Computed values

When a Si atom (bonded to 1 H at 1.47 Å, 1 O at 1.65 Å and 2 Si at 2.28 to 2.31 Å; bonded to the added O; 1.2 Å into the Si from the interface) at interstitial O (charge 0; 0.1 Å into the Si from the interface) in a stack of SiO₂-covered Si(001) strained by 1.5% in biaxial compression is calculated with r2SCAN ΔSCF on HSE06 geometries (remark: atoms' shifts narrowly missed their lab check; one small model of the interface; the frozen core made Si's shifts 12% too large in test molecules), the core-level Si 2p binding-energy shift (relative to the same atom without the defect) is 0.91 eV.